Simulation summary

## FePdAl2 (P4/mmm, tetragonal)
MACE-MPA-0 (machine-learned potential) results
arithmetic mean of the Voigt and Reuss shear moduli: 90.32 GPa
Young's modulus (Voigt–Reuss–Hill average): 231.4 GPa
elastic constant C11: 266.2 GPa
elastic constant C12: 135.3 GPa
elastic constant C13: 129.3 GPa
elastic constant C33: 263.9 GPa